Calculated properties

* Al₂O₃ (amorphous, 7.2 surface OH per nm²), C atom (bonded to O and 2 C; one of 2 alike) of intact adsorbed 2,2,6,6-tetramethyl-3,5-heptanedione (enol), adsorbed at a surface density of 0.45 × 10¹⁴ per cm²: HSE06 ΔSCF on r²SCAN+rVV10 geometries (remark: not checked against measurements; one small patch, and a learned potential made the glass; the surface is metastable, as it has a lower form; less sure, as electrons probably drifted into a level that the hole pulls down) core-level C 1s binding-energy shift (relative to C bonded to O and 2 C in gaseous Hthd, a mean over 2 such atoms) 0.40 eV
* monoclinic hafnia (P2₁/c, no. 14), Sn–C complex (Sn_{Hf}–C_{O}), O site in a shell of 4 Hf, mean radius 2.20 Å, charge states -1 and -2 with net moments of 1 μB and 0 μB respectively: r²SCAN + one-dimensional multiphonon theory with HSE06 coupling (remark: one charge is never the lowest (negative U); such values missed their lab check badly, and real capture can be far faster) direct multiphonon electron capture cross-section at room temperature, charge state -1 9.4e-22 cm²
* thermal TiSi ALD (Ti(C₆H₆)₂ → SiH₄) on the Si-terminated (210) face of TiSi (axis convention b < c < a), doses: 10 Pa for 2 s then 100 Pa for 10 s, with 5 s purges: a mean-field microkinetic model on r²SCAN+rVV10//rev-vdW-DF2 (worse than guessing on published processes) (remark: this model missed its lab check; the model has no sink for the precursor's carbon, so any that stays limits growth; no growth of TiSi, with solid SiC favoured; that may be false, as this functional puts deposition too far uphill) net Si loading per cycle at T = 100 °C 0.00 atoms/nm², net Ti loading per cycle at T = 100 °C 0.00 atoms/nm², net Si loading per cycle at T = 200 °C 0.00 atoms/nm², net Ti loading per cycle at T = 200 °C 0.00 atoms/nm², net Si loading per cycle at T = 300 °C 0.00 atoms/nm², net Ti loading per cycle at T = 300 °C 0.00 atoms/nm²
* amorphous Ga-Zn oxide (Ga:Zn = 2:1), Ga atom (with a share of the trapped electrons; neighbours O at 1.85, 1.86 and 1.93 Å; nearest metal Ga at 2.47 Å; 4.62 Å from the defect) at interstitial H (charge -1; as a hydroxyl; nearest metals Ga at 2.5 Å, Ga at 2.7 Å, Ga at 3.1 Å, Ga at 3.3 Å and Ga at 3.3 Å): r²SCAN (remark: not checked against measurements; a learned potential made the glass; metals trap two of the electrons; includes a lasting rearrangement of the glass; without the cell's charged background, about 0.2 eV higher per unit of positive charge; with the core hole its sign may differ) initial-state ΔBE(Ga 1s) vs. the Ga mean in the defect-free film 0.09 eV, initial-state chemical shift of the Ga 1s XPS binding energy from the same atom's defect-free value 0.34 eV
* amorphous InGaO_x (In/Ga = 2/1), O atom (bonded to 3 In and 1 Ga; 2.93 Å from the defect) at interstitial H (charge -1; as a hydroxyl; nearest metals In at 2.5 Å, In at 2.6 Å, In at 2.7 Å, Ga at 2.8 Å and Ga at 3.1 Å): LAK on r²SCAN geometries (remark: such values missed their lab check; a learned potential made the glass; metals trap two of the electrons, and in HSE06 such forms are almost never as stable as charge +1; includes a lasting rearrangement of the glass) ¹⁷O NMR quadrupolar coupling parameter C_Q 2.47 MHz
* encounter complex of Pt(CH₃)₂(CO) and H₂O en route to the oxidative-addition product PtH(CH₃)₂(OH)(CO) in the gas phase, spin multiplicity 1: ωB97X-D3(BJ) ΔS with respect to the free reactants at 298 K and 1 bar -132.3 J/(mol K), net Hirshfeld charge on the first reactant moiety -0.17 e
* single He atom inserted into amorphous WSi₂, in one cell, at the highest saddle of the easiest endless path, with nearby atoms W 1.81, Si 2.23, W 2.38 Å away, without zero-point energy: RPBE on rescaled r²SCAN geometries (remark: not checked against measurements; a most stable site has a host atom moved to another place, and a lower one may have been missed; for H in metallic glasses such barriers are mostly above the measured ones; a learned potential made the glass) diffusion activation energy 2.36 eV
* ruthenium metal (Fm3̄m, no. 225), strained along the (100) plane normal, no lateral cell relaxation: r²SCAN (remark: not checked against measurements; run without spin, though a magnetic state lies lower at the highest stress; approximate; only a few wavevectors were tested) ideal strength (true stress, limited by phonon instability) 29.3 GPa, tensile engineering strain at first instability 7.3 %
* 2H-WS2 (P63/mmc) with Tc on 4.17% of the W sites (7.7×10²⁰ cm⁻³), bulk layered crystal, periodic array of neutral dopants, at the undoped r2SCAN+rVV10 lattice, site symmetry mm2, no spin-orbit coupling: LAK on r²SCAN+rVV10 geometries (remark: not checked against measurements; another form is close in energy, and other methods may prefer it) spin magnetic moment per dopant atom 1 Bohr magnetons, local magnetic moment of Tc 0.49 Bohr magnetons, spin magnetic moment on the atoms coordinating Tc 0.11 Bohr magnetons
* substitutional W on the Ti site 1.0 Å below the Si-terminated C49-TiSi₂(021) surface, a < c < b axis convention: RPBE on rescaled rev-vdW-DF2 geometries (remark: the same calculation in rev-vdW-DF2 missed its lab check on pure metals; the real surface would probably be partly covered by its own adatoms) substitutional formation energy E_form (W supplied by solid tungsten, Ti removed to solid titanium) 1.06 eV, segregation energy relative to the equivalent site 4.5 Å below the surface (negative if this site is favored) -0.40 eV
* amorphous Ga-Zn oxide (Ga:Zn = 1:5), O atom (bonded to 1 Ga and 3 Zn; 2.77 Å from the defect) at an O vacancy (charge 0; the missing O was bonded to 2 Ga and 1 Zn; nearest metals Ga at 1.5 Å, Ga at 1.5 Å, Zn at 2.1 Å, Zn at 3.0 Å and Zn at 3.4 Å): r²SCAN (remark: such values missed their lab check; a learned potential made the glass) ¹⁷O NMR quadrupolar coupling parameter C_Q 4.59 MHz, EFG asymmetry parameter η 0.39
* bare rutile TiO2(110), ordered monolayer of the phosphonic acid C12H24F3O3P (R-PO(OH)2 → RPO3H* + H*, R = 12,12,12-trifluorododecyl, H* on a surface anion), 2.61 molecules per nm², 1 per cell: rev-vdW-DF2 (remark: this kind of calculation missed its lab check; sensitive to the slab's thickness; such tilts were far too large) tilt angle of the tails relative to the surface normal 62 deg
* monoclinic gallium(III) oxide, Ca–C complex (Ca_{Ga}–C_{O}), charge 0, spin 1/2, on the O site with 3 Ga at a mean 1.91 Å and the Ga site with 6 O at a mean 2.00 Å, about C1 symmetry, nucleus: O with 1 C at 1.42 Å and 2 Ga at 1.91 to 2.18 Å, 1.42 Å from the atom with the most spin: r²SCAN on HSE06 geometries nuclear quadrupole coupling constant of ¹⁷O -7.49 MHz, local spin population from Voronoi analysis 0.130 electrons
* a-InGaZnO (In:Ga:Zn = 2:1:3), O atom (of a hydroxyl; neighbours Ga at 1.95 Å (which has 5 O), In at 2.15 Å (6 O); H at 1.011 Å; 1.01 Å from the defect) at interstitial H (charge -1; as a hydroxyl; nearest metals Ga at 2.3 Å, In at 2.7 Å, Zn at 2.7 Å, In at 2.9 Å and In at 3.0 Å): r²SCAN ΔSCF (remark: a learned potential made the glass; the structure isn't a minimum in HSE06; it may ionize in a larger cell; metals trap two of the electrons, and in HSE06 such forms are almost never as stable as charge +1; without the cell's charged background, about 0.2 eV higher per unit of positive charge) O 1s XPS binding energy shift vs. the mean over O atoms in the defect-free film 1.19 eV
* α-quartz silicon dioxide, C–Al complex (C_{Si}–Al_{Si}), spin-polarized, total moment 1 μB at charge state 0 and 0 μB at charge state -1: r²SCAN (remark: from an extrapolated curve; such values missed their lab check) Franck–Condon energy E_FC in final charge state 0, from the ground-state geometry of initial charge state -1 1.03 eV
* perovskite CaTiO₃:Sr,Zr (1 Sr_Ca + 1 Zr_Ti per 8 f.u.), stress-free P1 structure, one SQS configuration, axes of the pseudocubic cell with a ≤ b ≤ c: PBEsol on r²SCAN+rVV10 geometries (remark: not checked against measurements) mean Born effective charge Z*_aa of Ca 2.43 e, average Born dynamical charge of Ca along b 2.44 e, average c-axis Born charge of calcium 2.49 e, mean Born effective charge Z*_aa of Sr 2.43 e, average Born dynamical charge of Sr along b 2.64 e, average c-axis Born charge of strontium 2.34 e
* a-InGaZnO (In:Ga:Zn = 2:3:1), Ga atom (bonded to 4 O at 1.87 to 1.89 Å), melt-quench model no. 3, without defects: HSE06 on r²SCAN geometries (remark: such values missed their lab check; a learned potential made the glass) C_Q(⁷¹Ga) 13.7 MHz
* a bilayer of MoSiGeN4 (N-Si-N-Mo-N-Ge-N from the bottom) on MoSiGeN4 (N-Ge-N-Mo-N-Si-N from the bottom) midway between AbBcBbA BaAcAaB and AbBcBbA CbBaBbC stacking, sites lettered from the bottom, anions in capitals: r²SCAN+rVV10 (remark: not checked against measurements) ΔE vs. AbBcBbA BaAcAaB stacking 40.76 meV per unit cell, spacing of the atomic planes bounding the van der Waals gap 3.102 Å
* aqueous WO₂(OH)-OWO₂OH + HF reaction (W–O cleavage, WO₃ cluster model), extra explicit waters: 3, etchant: 1 M, path: new group binds to the metal first: PBE0-D3(BJ)/SMD//B3LYP-D4 (remark: this method missed its lab check; includes the metal's uptake of water; the metal may hold too few waters; forms with a further bridge, which can be much lower, were left out) G_rel of the reactant complex (RC) at 25 °C, with the infinitely separated reactants set to zero -8.7 kJ mol⁻¹, free-energy difference at 25 °C (first intermediate, with the bond intact and a non-water entering group attached to the metal, minus separated reactants) -41.0 kJ mol⁻¹, Gibbs free energy of the second transition state (H transfer) relative to the separated reactants at 25 °C -3.2 kJ mol⁻¹, ΔG(IM2) relative to isolated reactants (bond unbroken, new metal-bound group other than H₂O, T = 25 °C) -15.4 kJ mol⁻¹, G_rel of the 3rd TS (W-O bond-breaking step, T = 25 °C, zero at isolated reactants) 3.2 kJ mol⁻¹
* one N2 molecule on free-standing pristine graphene: HSE06-D3(BJ) on r²SCAN+rVV10 geometries (remark: r2SCAN+rVV10 missed its lab check on the few such cases measured; bonds of the sheet break open; the gas bonds to the opening on its way, and may stay there; partly strain, at r2SCAN+rVV10's lattice constant) E_TS − E_sheet − E_gas for permeation 7.89 eV, penetration barrier relative to the physisorption minimum 8.01 eV
* initially bare Si(100), with buckled dimers (p(2×2)), then modified (added HBr: 5.1 per nm²), recoil ejection of SiHBr from the surface, kick along the outward normal to the group SiHBr as a whole, which has 2 Si-Si bonds to the surface and whose Si lies 2.12 Å below the highest atom, 1.18 nm² cell at 0 K, one trajectory after a recoil of 10.37 eV: r²SCAN molecular dynamics surface-normal KE of SiHBr at 121.1 fs 2.27 eV, surface-normal KE of SiHBr at 147.5 fs 2.08 eV
* CoSi2 (Fm-3m), free-standing 1.94 nm diameter [110] nanowire, 89 atoms per repeat, as Co30Si59, 300 K, current along the wire: r²SCAN (remark: not checked against measurements; its moments are unsure; another spin state competes) ballistic Landauer conductance at μ − E_F = -0.2 eV 26.2 G₀, ballistic Landauer conductance at μ − E_F = -0.1 eV 24.1 G₀, ballistic Landauer conductance at μ − E_F = +0.1 eV 23.8 G₀, ballistic Landauer conductance at μ − E_F = +0.2 eV 23.7 G₀
* clean (110) surface of RuAl, surface Ru atom (bonded to 6 Al and 4 Ru, and to Ru of the adsorbate; 0.1 Å above the adsorbate-free surface's top heavy atom) beside intact adsorbed RuCp2, adsorbed at a surface density of 1.00 × 10¹⁴ per cm²: r²SCAN ΔSCF on r²SCAN+rVV10 geometries (remark: its lab check passed, but had no case like this; partly dissociated, with a bond stretched by over 18%; at best metastable, as a reacted form is lower) Ru 3d5/2 BE shift from the substrate signal -0.11 eV, Ru 3d5/2 CLS in the initial-state approximation, relative to the substrate peak -0.02 eV, final-state relaxation term in BE(Ru 3d5/2) − BE(substrate Ru 3d5/2) -0.09 eV
* single-electron reduction of the [Ni(NH₃)₃(H₂O)₃]³⁺ complex to [Ni(NH₃)₃(H₂O)₃]²⁺ in water: r²SCAN-D4/SMD//B3LYP-D4 with 12 explicit outer waters (remark: the method's mean absolute error on like measurements is 0.30 V) standard electrode potential vs SHE 1.51 V
* amorphous InGaO_x (In/Ga = 3/1), O atom (of those within 4 Å) whose 1s level changes most at an O vacancy holding one H (charge -1; with two electrons trapped on metals): HSE06 on r²SCAN geometries (remark: such values missed their lab check; a learned potential made the glass; most sites may ionize in a larger cell; some sites aren't minima in HSE06; some sites include a lasting rearrangement of the glass; most sites are probably less stable than at charge +1) mean magnitude of the ¹⁷O quadrupolar coupling constant C_Q over 18 sites 3.94 MHz, minimum magnitude of the ¹⁷O quadrupolar coupling constant C_Q over 18 sites 1.64 MHz, largest absolute ¹⁷O quadrupole coupling constant C_Q among 18 sites 6.35 MHz, 1σ scatter of absolute ¹⁷O C_Q values over 18 sites 1.52 MHz, mean magnitude of the ¹⁷O quadrupolar coupling constant C_Q over the 5 sites coordinated by 2 In and 1 Ga 4.98 MHz, ¹⁷O NQCC magnitude abs(C_Q), averaged over the 7 sites where it is bonded to 3 In 4.38 MHz
* layered hexagonal AlN alloyed with Ca and Hf (8.33% and 8.33% of the cation sublattice, respectively), flat layers imposed, epitaxial constraint: wurtzite-phase (0001), biaxial strain -2%, single quasirandom configuration, Al₄₀Ca₄Hf₄N₄₈: PBEsol (remark: not checked against measurements) cell parameter a 3.146 Å, unit-cell parameter c 4.657 Å
* otherwise H-capped (112̄0) surface of the 4H polytype of SiC, reaction SiH2Cl* + H* → SiH2* + HCl(g) (elimination from an adsorbed fragment; the group's Cl leaves with the other site's H) at two bonded surface atoms (Si-SiH2Cl and C-H), 1.07 nm² supercell: r²SCAN+rVV10 (remark: not checked against measurements; the reference surface relaxed to a lower form) activation energy E_a 3.65 eV, back-reaction barrier from the surface-bound products 0.78 eV
* copper dialuminide (I4/mcm, no. 140), Ge randomly substituted for Al, defect-to-lattice-site ratio 2.9:100, corresponding to 4% of the aluminum positions: r²SCAN on PBEsol geometries Fermi-level DOS per atom 0.31 states/(eV atom)
* Nb_6 on clean Ta-terminated θ-TaN(0001), lowest-lying isomer found, unreacted with the support: RPBE (remark: the same calculation in r2SCAN+rVV10 missed its lab check; a larger cell may hold a lower, longer shape) E_b/n relative to isolated adatoms (positive = attractive) 0.52 eV, energy to remove one atom from the cluster as an isolated adatom 0.61 eV, energy per atom relative to the bulk metal 0.27 eV, energy released per atom on forming the adsorbed cluster from free gas-phase atoms (positive if exothermic) 6.12 eV, energy to split into supported clusters of 4 and 2 atoms 0.21 eV, energy to split into supported clusters of 3 and 3 atoms 0.51 eV
* amorphous InZnO_x (In/Zn = 1/3), Zn atom (bonded to 5 O; to 4 O without the defect; 3.83 Å from the defect) at an O vacancy with one H 3.7 Å away (charge -1; as H on metal; the missing O was bonded to 4 Zn; the metals nearest to the vacant site are Zn at 1.3 Å, Zn at 1.7 Å, Zn at 1.7 Å, Zn at 2.8 Å and In at 3.3 Å): HSE06 on r²SCAN geometries (remark: such values missed their lab check; a learned potential made the glass; it may ionize in a larger cell; metals trap two of the electrons, and in HSE06 such forms are almost never as stable as charge +1; includes a lasting rearrangement of the glass) electric quadrupole interaction constant C_Q(⁶⁷Zn) -11.1 MHz
* B at a subsurface interstitial site of the Al/Co-terminated CoAl(110) surface, 1.5 B/nm², most stable site at a depth of 2.15–4.3 Å: rev-vdW-DF2 (remark: this method missed its lab check on pure metals; a whole plane shifted sideways, so it may depend on the slab's size) solution energy of boron with respect to gaseous BH₃ less 3/2 H₂ (exothermic negative) 1.43 eV, E − E(B on surface) 2.39 eV
* melt-quenched amorphous InGaZnO₄ (quench rate 3 K/ps), O atom (bonded to 1 In, 2 Ga and 1 Zn; 2.99 Å from the defect) at an O vacancy with one H 2.9 Å away (charge -1; as H on metal; the missing O was bonded to 3 In; the metals nearest to the vacant site are In at 1.9 Å, In at 1.9 Å, In at 2.0 Å, Zn at 2.9 Å and Ga at 3.5 Å): r²SCAN (remark: such values missed their lab check; a learned potential made the glass; metals trap two of the electrons, and in HSE06 such forms are almost never as stable as charge +1; includes a lasting rearrangement of the glass) ¹⁷O NMR quadrupolar coupling parameter C_Q -2.21 MHz, EFG asymmetry parameter η 0.41